Computed values

crystal  symmetry  system  functional  remark  energy relative to the ordered Im$\bar{3}$m structure [meV per atom]
Al$_{4}$RhRu$_{3}$  No. 123  ordered, space group P4/mmm, 50% unlike pairs  LAK  doubtful: it includes the strain energy of another functional's geometry  -3.080